First-principles data

With SCAN+rVV10, we obtain for a neutral Pd-on-Zn antisite in TiPdZnAl in F-43m (32-atom cell) a density of states within about 0.4 eV of the Fermi level of 0.446 states/eV per atom.
Calculations on an Au substitutional on Pt (9-fold site) in LaPt3B in P4mm (with 8.33% gold) with DFT-HSE06 yield a density of states within about 0.4 eV of the Fermi level of 0.258 states/eV per atom.
Calculations on LiCd2ScTe4 in Fmm2 with r2SCANh yield a theoretical band gap of 2.55 eV.
Calculations on SrCa3Pd4Cu2Ge6 in Cm with PET-OMat-S (machine-learned potential) yield a volume of 20.3 Å³/atom.
With DFT-PBEsol, we obtain for Au2In3 in P-3m1 a bulk modulus of 70 GPa.
Calculations on SrPtAuIn in R3m with MS-PBEl yield a density of states within about 0.4 eV of the Fermi level of 0.397 states/eV per atom.
With OFR2, we obtain for an Au substitutional on Pt (11-fold site) in Pt2Ge in P31m (1 in every 18 substituted) a density of states within about 0.4 eV of the Fermi level of 0.178 states/eV per atom.
Calculations on a Cl substitutional on Se (site 1 of 3) in Ag3BiSe4 in Pmn21 (1 in every 16 substituted) with DFT (LDA) (remark: doubtful: it includes the strain energy of another functional's geometry) yield a substitution energy of -1.40 eV.
Calculations on Pt substituting for Al in Co2AlSi2 in P-3m1 (1 in 6) with PET-OMAD-S (machine-learned potential) yield a substitution energy of 1.34 eV.
Calculations on ScTiNi(001) in Pnma (7.3 Å thin film) with vdW-DF2 yield a density of states within about 0.2 eV of the Fermi level of 1.451 states/eV per atom.
With DFT-HSE06, we obtain for a (11-20) slab of SrHgO2 (≈12 Å thick, Hg → Mg substitution at the outermost Hg sites) a theoretical band gap of 3.49 eV.
Calculations on Mn3Pt2Ni5(110) in Pmmm (6.3 Å thin film) with HSE03 yield a net magnetic moment of 1.80 μB/atom.